Calculated properties

alpha-quartz silicon(IV) oxide [#154], Cu_{i}-Al_{Si} pair, charge +1, C1 symmetry, local vibrational mode: the highest of 2, mostly of atoms other than the defect's Al, in a phonon gap; r2SCAN (remark: its lab check passed, but had no case like this); harmonic vibrational wavenumber 962 cm-1